Simulation summary

C₁₄H₈MnN₈ (C2/c) by r²SCAN+rVV10 → average Mn Bader charge 1.58 e, average C Bader charge 0.66 e, average N Bader charge -1.43 e, average H Bader charge 0.08 e
Rb₂Mg(CO₃)₂ (R-3m) by r2SCAN → average Rb Bader charge 0.87 e, average Mg Bader charge 1.80 e, average C Bader charge 2.35 e, average O Bader charge -1.37 e
ordered Ba₂.₅Sr₂.₅Mg (C2/m) by r2SCAN → average Ba Bader charge 0.46 e, average Sr Bader charge 0.25 e, average Mg Bader charge -1.77 e
Ir₂Zn₂Ga (P4/mbm) by r2SCAN → average Ir Bader charge -0.86 e, average Zn Bader charge 0.54 e, average Ga Bader charge 0.63 e
Fe₄RhPd₅ (C2/m) by r2SCAN → average Fe Bader charge 0.67 e, average Rh Bader charge -0.44 e, average Pd Bader charge -0.45 e
W₂Rh₂Pt (C2/c) by r2SCAN → average W Bader charge 0.87 e, average Rh Bader charge -0.46 e, average Pt Bader charge -0.83 e
Rb8Au2O3 (C2/m) by r²SCAN+rVV10 → average Rb Bader charge 0.76 e, average Au Bader charge -0.84 e, average O Bader charge -1.46 e
Ga₂GeSb (I-42d) by r²SCAN+rVV10 → average Ga Bader charge 0.30 e, average Ge Bader charge -0.31 e, average Sb Bader charge -0.30 e
Ba₂MgAg₂ (P4/mbm) by r2SCAN → average Ba Bader charge 1.12 e, average Mg Bader charge 0.10 e, average Ag Bader charge -1.17 e
Ti₃Nb₂Rh₂ (I4/mmm) by r2SCAN → average Ti Bader charge 1.23 e, average Nb Bader charge -0.32 e, average Rh Bader charge -1.52 e
CsHgF₂ (P2₁/c) by r2SCAN → average Cs Bader charge 0.90 e, average Hg Bader charge 0.66 e, average F Bader charge -0.78 e
RuIr₂Te₆ (C2/m) by r2SCAN → average Ru Bader charge -0.06 e, average Ir Bader charge -0.39 e, average Te Bader charge 0.14 e
Hf₂Cr₃Fe (C2/m) by r2SCAN → average Hf Bader charge 1.20 e, average Cr Bader charge -0.44 e, average Fe Bader charge -1.08 e
Rh2VGe (I4/mmm) by r2SCAN → average Rh Bader charge -0.65 e, average V Bader charge 1.20 e, average Ge Bader charge 0.09 e
Sr₅Zn₂In (I4/mcm) by r2SCAN → average Sr Bader charge 1.19 e, average Zn Bader charge -1.53 e, average In Bader charge -2.89 e
Y3Au2Al4 (C2/m) by r2SCAN → average Y Bader charge 1.65 e, average Au Bader charge -2.66 e, average Al Bader charge 0.09 e
Ba₆Bi₂P (P2₁/c) by r²SCAN+rVV10 → average Ba Bader charge 0.96 e, average Bi Bader charge -1.94 e, average P Bader charge -1.89 e
Ca2Pd9Ga3 (C2/c) by r2SCAN → average Ca Bader charge 1.41 e, average Pd Bader charge -0.48 e, average Ga Bader charge 0.50 e
Ni₇AlGe₂ (I4/mmm) by r2SCAN → average Ni Bader charge -0.31 e, average Al Bader charge 1.98 e, average Ge Bader charge 0.09 e
CuGa₅ (Cmmm) by r2SCAN → average Cu Bader charge -0.25 e, average Ga Bader charge 0.05 e
Cs₂InV₂F₇ (I4/mmm) by r²SCAN+U → average Cs Bader charge 0.90 e, average In Bader charge 0.94 e, average V Bader charge 1.62 e, average F Bader charge -0.85 e
TlIBr₂ (R-3m) by r²SCAN+rVV10 → average Tl Bader charge 0.70 e, average I Bader charge 0.22 e, average Br Bader charge -0.46 e
Ra(IO₃)₂ (C2/c) by r2SCAN → average Ra Bader charge 1.74 e, average I Bader charge 2.64 e, average O Bader charge -1.17 e
Mg₂NiZn (Imm2) by r2SCAN → average Mg Bader charge 1.52 e, average Ni Bader charge -1.85 e, average Zn Bader charge -1.18 e
SrCdP2O7 (P21/c) by r2SCAN → average Sr Bader charge 1.72 e, average Cd Bader charge 1.42 e, average P Bader charge 3.87 e, average O Bader charge -1.55 e
Sr₂Au₆SiAs (Pmmn) by r2SCAN → average Sr Bader charge 1.50 e, average Au Bader charge -0.66 e, average Si Bader charge 1.07 e, average As Bader charge -0.11 e
Ba2RuPtGa6 (R-3m) by r2SCAN → average Ba Bader charge 1.21 e, average Ru Bader charge -0.95 e, average Pt Bader charge -1.42 e, average Ga Bader charge -0.01 e
Mn₂FeAl (P4mm) by r2SCAN → average Mn Bader charge -0.07 e, average Fe Bader charge -0.55 e, average Al Bader charge 0.68 e
Ti2MnGe2 (P4/mbm) by r2SCAN → average Ti Bader charge 1.26 e, average Mn Bader charge 0.19 e, average Ge Bader charge -1.35 e
Mg15Sn (P-6m2) by r2SCAN → average Sn Bader charge -2.99 e
InNb₃S₆ (P6₃/mcm) by r2SCAN → average In Bader charge 1.33 e, average Nb Bader charge 1.56 e, average S Bader charge -1.00 e
CrFe3Al2 (Cmmm) by r2SCAN → average Cr Bader charge 0.38 e, average Fe Bader charge -1.12 e, average Al Bader charge 1.49 e